## TaNb2CN2 (P-6m2, #187)
DFT (PBEsol) results
DOS within ~0.4 eV of E_F: 0.386 states/eV per atom

## Mg3H4O5 (P-3m1, #164)
HSE06 hybrid DFT results
theoretical largest energy gap near the Fermi level: 5.639 eV
theoretical electronic gap between occupied and empty levels: 5.639 eV

## (001) Ta2C surface (Pbcn, #60), 5.4 Å thick layer
DFT (PBEsol) results
mean nearest-neighbour distance: 2.084 Å
z_max − z_min of the slab's atomic positions: 3.882 Å
shortest interatomic distance d_min: 2.052 Å

## B20 NiSi (P213), (001) surface, 4.5 Å film
SevenNet-0 (machine-learned potential) results
γ_surf: 0.74 J/m²

## (010) SnGe2SeTe2 surface (Cm, #8), 8.5 Å thick layer
DFT (PBE) results
mean nearest-neighbour distance: 2.742 Å
z_max − z_min of the slab's atomic positions: 6.670 Å
shortest interatomic distance d_min: 2.631 Å

## TaNb2V3N6 (P-6, #174)
DFT (PBEsol) results
ρ_calc: 8.100 g/cm^3
mean nearest-neighbour distance: 1.970 Å
unit cell dimension a: 5.039 Å
lattice constant c: 5.628 Å
average distance from Ta to its 6 nearest neighbors: 2.147 Å
average distance from Nb to its 6 nearest neighbors: 2.118 Å

## ordered Cd0.5Hg0.5S0.5Te0.5 (R3m, #160), neutral mercury monovacancy, 28-atom cell, chemical potentials of the pure elements
PBE+D3(BJ) results
remark: doubtful: it includes the strain energy of another functional's geometry
formation energy: 1.99 eV

## MnSiO4 (Cmmm, #65), neutral oxygen monovacancy (next to 1 Mn and 2 Si), 36-atom cell, chemical potentials of the pure elements
DFT-LDA results
remark: doubtful: it includes the strain energy of another functional's geometry
formation energy: 3.97 eV

## Ni2CuIn (P-6m2)
DFT (PBEsol) results
ρ_calc: 8.328 g/cm^3
mean nearest-neighbour distance: 2.472 Å
unit cell dimension a: 4.864 Å
lattice constant c: 8.633 Å
average distance from Cu to its 13 nearest neighbors: 2.846 Å

## BaThTe4 (C2/m, #12)
MACE-MPA-0 (machine-learned potential) results
volume per atom: 36.1 Å³ per atom

## (11-20) Ti2GaAs3 surface (P-6m2, #187), 7.2 Å thick layer
DFT (PBE) results
mean nearest-neighbour distance: 2.489 Å
z_max − z_min of the slab's atomic positions: 6.219 Å
shortest interatomic distance d_min: 2.395 Å

## Zr3Ag3Sn2 (P4mm, #99)
PET-OMat-S (machine-learned potential) results
formation energy: -0.24 eV atom⁻¹

## MnPt3, (111) thin film, approx. thickness 9 Å, Ta instead of the outermost Mn
DFT (PBEsol) results
mean nearest-neighbour distance: 2.671 Å
z_max − z_min of the atomic positions: 6.853 Å
substituent–host NN distance in the slab: 2.656 Å

## VSnSe4 (C2/m, #12), two-dimensional structure, 1L nanosheet
r2SCAN meta-GGA results
workfunction: 5.74 eV

## ZrN (Cmcm, #63), neutral zirconium monovacancy, biaxially strained by +2.25% in the (10-10) plane, cell of 32 atoms
DFT (PBE) results
DOS within ~0.4 eV of E_F: 0.310 states/eV per atom

## ordered YRe2Si0.5Ge0.5C (Amm2, #38)
MACE-MPA-0 (machine-learned potential) results
volume per atom: 16.0 Å³ per atom